Calculated properties

[DFT-r2SCAN] tetragonal Al1 Ho2 Sn2 (P4/mbm): energy relative to competing phases = 110 meV per atom, Fermi-level density of states = 0.47 per eV per atom
[r²SCAN+D4] LaGaGeI (R-3m): energy relative to competing phases = 22 meV per atom
[DFT-r2SCAN] monoclinic Br3 Cl2 La1 O4 (C2/m): energy relative to competing phases = 277 meV per atom
[r²SCAN+rVV10] tetragonal Al2 Ir2 Mg1 (I4/mmm): energy relative to competing phases = 69 meV per atom, Fermi-level density of states = 0.33 per eV per atom
[DFT-r2SCAN] PtAg (P63/mmc): energy relative to competing phases = 6 meV per atom, Fermi-level density of states = 0.38 per eV per atom
[DFT-r2SCAN] chalcopyrite BeCN2: energy relative to competing phases = 130 meV per atom
[r²SCAN+rVV10] tetragonal Ag1 Al2 Cl8 K1 (I-4): energy relative to competing phases = 29 meV per atom
[DFT-r2SCAN] RbSeO2F (Pc): energy relative to competing phases = 7 meV per atom, energy of cohesion = 3.61 eV/atom
[DFT-r2SCAN] monoclinic Ca2 Ga1 Mg1 N3 (Cm): energy relative to competing phases = 16 meV per atom
[r²SCAN+rVV10] tetragonal Cs2 F6 Pb1 Sr1 (I4/m): energy relative to competing phases = 20 meV per atom
[r²SCAN+rVV10] trigonal B1 Be1 F1 O3 Sn1 (P3): energy relative to competing phases = 43 meV per atom
[DFT-r2SCAN] Ca2ThS3 (P-3m1): energy relative to competing phases = 68 meV per atom, Fermi-level density of states = 0.36 per eV per atom
[DFT-r2SCAN] tetragonal Cu1 In1 Pt2 (P4/mmm): energy relative to competing phases = 9 meV per atom, Fermi-level density of states = 0.26 per eV per atom
[DFT-r2SCAN] hexagonal Li2GeO3 (lithium metagermanate) (P61): energy relative to competing phases = 15 meV per atom
[DFT-r2SCAN] monoclinic B1 Ba1 Nd1 O4 (Pm): energy relative to competing phases = 0 meV per atom
[r²SCAN+rVV10] cubic Au1 Li1 Te1 (F-43m): energy relative to competing phases = 33 meV per atom, Fermi-level density of states = 0.01 per eV per atom